Computed values

| formula | space group | system | theory | remark | result |
|---|---|---|---|---|---|
| cubic AgSn₂ | Fm-3m | indium substitutional on tin (In(Sn)), 1 in every 16 substituted | r2SCAN+D3(BJ)+SOC | doubtful | DOS within ~0.4 eV of E_F 0.462 states/eV per atom |
| NbW2MoSe8 | P-6m2 | neutral Mo-on-W antisite, 36-atom cell | GFN1-xTB (tight binding) | - | DOS within ~0.4 eV of E_F 0.303 states/eV per atom |
| monoclinic TiPtSe₂Te₂ | Pm | neutral titanium vacancy (V(Ti)), 24-site supercell | PBE+D3(BJ) | - | DOS within ~0.4 eV of E_F 0.389 states/eV per atom |
| trigonal TaMoSe₄ | P-3m1 | iodine substitutional on selenium (I(Se)) (site 2 of 4), 1 in every 24 substituted | DFT (PBE) | - | DOS within ~0.4 eV of E_F 0.315 states/eV per atom |
| tetragonal PtSi₄ | P4/nbm | - | DFT (PBE) | - | DOS within ~0.4 eV of E_F 0.331 states/eV per atom |
| FeI2 | P-3m1 | neutral Fe vacancy, 24-atom cell | rev-vdW-DF2 | - | DOS within ~0.4 eV of E_F 1.093 states/eV per atom; DOS spin polarization near E_F -19.06 %; total spin moment m_s of the cell 3.19 μB; maximum site-projected spin moment 3.419 μB |
| orthorhombic TbAl₄ | Imma | - | DFT (PBEsol) | doubtful | DOS within ~0.4 eV of E_F 1.316 states/eV per atom; DOS spin polarization near E_F -77.36 % |
| monoclinic ordered WReS₂Te₁.₅Se₀.₅ | Pm | - | DFT (PBE) | - | DOS within ~0.4 eV of E_F 0.439 states/eV per atom; maximum site-projected spin moment 0.001 μB |
| monoclinic IrPtSi₂ | P2₁/m | antimony substitutional on silicon (Sb(Si)) (6-fold site), 1 in every 16 substituted | DFT (r2SCAN) | - | DOS within ~0.4 eV of E_F 0.155 states/eV per atom |
| orthorhombic TiAl | Pmmm | - | DFT (LDA) | - | DOS within ~0.4 eV of E_F 0.983 states/eV per atom |
| WGeSi | P4/mmm | - | DFT (PBE) | - | DOS within ~0.4 eV of E_F 0.203 states/eV per atom |
| hexagonal ordered Ta₀.₅Nb₀.₅N | P-6m2 | fluorine substitutional on nitrogen (F(N)) (next to 6 Nb), 25% F doping | rVV10+SOC | - | DOS within ~0.4 eV of E_F 0.375 states/eV per atom |